First-principles data

According to HSE06 with r²SCAN's spin-orbit shift, a ZrS2/WSTe heterobilayer (remark: unreliable, as it has next to no gap) has a calculated band gap of WSTe of 1.65 eV and a calculated band gap of ZrS2 of 1.98 eV.
According to r2SCAN meta-GGA, Ti3Hg3B4 (P-3m1) has a ΔH_f of -0.66 eV/atom.
According to r²SCAN+rVV10, HfSiS(001) grown on MgS(100) (remark: this method failed a lab check: work of separation) has an ideal work of separation (W_sep) of 0.307 J m-2.
At the r²SCAN+rVV10 level, LaCd(110) grown on Bi2In4S9(001) (remark: this method failed a lab check: work of separation) shows an ideal work of separation (W_sep) of 2.12 J m-2.
According to r²SCAN+rVV10, NaCl(100) grown on Ho2O2Se(01-11) has an ideal work of separation (W_sep) of 0.600 J m-2, a minimum distance across the interface d_min of 2.39 Å and an interface dipole (ID) of -0.685 eV.
According to HSE06 + spin-orbit coupling, GaAs0.4375Sb0.5625/GaAs0.75Sb0.25 on InP(001) has a barrier height for electrons going from GaAs0.4375Sb0.5625 to GaAs0.75Sb0.25 of -0.224 eV, a barrier height for holes going from GaAs0.4375Sb0.5625 to GaAs0.75Sb0.25 of 0.132 eV, a calculated band gap of GaAs0.4375Sb0.5625 of 0.693 eV and a calculated band gap of GaAs0.75Sb0.25 of 0.600 eV.
At the r²SCAN+rVV10 level, PbF2(110) grown on As2S3(010) shows an ideal work of separation (W_sep) of 0.357 J m-2, a minimum distance across the interface d_min of 2.92 Å and an interface dipole (ID) of -0.259 eV.
According to r2SCAN meta-GGA, lanthanum cobalt silicide (La2Co3Si5) (No. 72) has a calculated E_g of 0.00 eV.
At the r²SCAN+rVV10 with HSE06 band edges level, the CaS(100)/Ba3V2O8(01-12) heterojunction shows a barrier height for holes going from CaS to Ba3V2O8 of 2.57 eV and a barrier height for electrons going from Ba3V2O8 to CaS of 0.622 eV.
At the r2SCAN meta-GGA level, vanadium boride (V3B) (No. 63) shows a V/N of 11.2 Å³ per atom.
According to r2SCAN meta-GGA, HfGe2 on Si(110) has an interface energy of 0.609 J m-2.
At the r²SCAN+rVV10 level, ZrPtGe(001) grown on Cs2Se3(110) shows a minimum distance across the interface d_min of 2.51 Å and an interface dipole (ID) of 1.79 eV.
At the r²SCAN+rVV10 level, P42/mnm GeO2(100) on I41/a BaWO4(101) shows an ideal work of separation (W_sep) of 0.234 J m-2, a minimum distance across the interface d_min of 2.84 Å and an interface dipole (ID) of 0.135 eV.
According to HSE06 hybrid DFT, Hg5Al2Te8 (I-4m2) has a calculated E_g of 1.10 eV.
At the r²SCAN+rVV10 level, WC(10-10) grown on BaSnO3(100) shows a minimum distance across the interface d_min of 2.10 Å and an interface dipole (ID) of 1.31 eV.
At the r²SCAN+rVV10 level, HoTl(110) grown on CaF2(111), fit 4 (remark: this method failed a lab check: work of separation) shows an ideal work of separation (W_sep) of 0.756 J m-2.
According to r²SCAN+rVV10, the Ta-Ni-Be compound Ta2Ni3Be (No. 194) (partner: Al(111)) has a DFT (r2SCAN+rVV10) work of adhesion to the aluminum (111) surface of 4.26 J m-2.
According to r²SCAN+rVV10, YH2(111) grown on LaVO4(010) has a minimum distance across the interface d_min of 2.20 Å and an interface dipole (ID) of -0.792 eV.
At the r²SCAN+rVV10 with HSE06 band edges level, the AlAs(111)A/Zn3Mo2O9(001) heterojunction shows a barrier height for holes going from AlAs to Zn3Mo2O9 of 2.41 eV and a barrier height for electrons going from Zn3Mo2O9 to AlAs of -0.0158 eV.
According to r²SCAN+rVV10 with HSE06 band edges, Fm-3m CaF2(110) on P2/c GdTaO4(001), fit 3 (remark: 4f levels left out) has a barrier height for holes going from CaF2 to GdTaO4 of -2.55 eV and a barrier height for electrons going from GdTaO4 to CaF2 of 1.34 eV.
At the r2SCAN meta-GGA level, Tb on AlAs(110) shows an interface energy of -1.59 J m-2.
According to r²SCAN+rVV10 with HSE06 band edges, P6/mmm ScB2(0001) on Fm-3m HfO2(111), fit 2 (remark: this method failed a lab check: a barrier's change between two metals on one substrate) has an n-type SBH of 0.841 eV and a p-type SBH of 4.59 eV.
At the r²SCAN+rVV10 level, Ru5Si3(110) grown on CaI2(0001) shows a minimum distance across the interface d_min of 2.70 Å and an interface dipole (ID) of 0.586 eV.
According to r2SCAN meta-GGA, ordered Hf0.75Ti1.25C (No. 160) has a modulus of elasticity in shear of 81 GPa and a Young's modulus of elasticity of 206 GPa.
According to r²SCAN+rVV10, CuAl2(110) grown on BiTaO4(010) (remark: this method failed a lab check: work of separation) has an ideal work of separation (W_sep) of 0.681 J m-2.
At the r²SCAN+rVV10 with HSE06 band edges level, P42/mnm GeO2(110) on C2/m Ga4GeO8(001) shows a barrier height for holes going from GeO2 to Ga4GeO8 of 0.459 eV and a barrier height for electrons going from Ga4GeO8 to GeO2 of -0.0391 eV.
According to r²SCAN+rVV10, rhombohedral Al2O3(0001) grown on cubic GeTe(111) has an ideal work of separation (W_sep) of 0.568 J m-2, a minimum distance across the interface d_min of 2.05 Å and an interface dipole (ID) of -0.0368 eV.
According to r²SCAN+rVV10, a film of Mo(110) on spinel-structured MgAl2O4(001) has an interface distance d_int of 2.32 Å.
According to r2SCAN meta-GGA, tantalum cobalt boride (Ta6CoB2) (No. 189) has a magnetic moment of 0.00 μB/atom.
According to r²SCAN+rVV10 with HSE06 band edges, P63/mmc Ti3AlC2(0001) on Pna21 MgSiN2(010) (remark: this method failed a lab check: a barrier's change between two metals on one substrate) has an n-type SBH of 2.31 eV and a p-type SBH of 3.28 eV.
At the r²SCAN+rVV10 level, a film of Ir(001) on rhombohedral perovskite-structured LaAlO3(11−20) shows an interface distance d_int of 1.60 Å.
At the r²SCAN+rVV10 with HSE06 band edges level, Zr3Te(110) on a BAs(110) substrate (remark: this method failed a lab check: a barrier's change between two metals on one substrate) shows an n-type SBH of 0.971 eV and a p-type SBH of 0.783 eV.